formula & symmetry & system & functional & result \\
\hline
RuNiGaAl & Pmmm & neutral Ga vacancy, 32-atom cell & DFT-HSE06 & D(E) averaged from about 0.4 eV below to about 0.4 eV above EF 0.170 states/eV per atom \\
tetragonal VTaO4 & I4_1md, tetragonal & - & r2SCAN+rVV10 & maximum site-projected spin moment 1.611 μ_B \\